Q: What does DFT-LDA give for monoclinic intermetallic Co5Ni3Al18 [Cm] (compare: mixture)?
A: The theoretical LDA band gap is 0.00 eV.